Task: estimate the PBEsol result for a (301) slab of Nb5Ga3 (space group I4/mcm).
Answer: surface formation energy 2.46 J/m²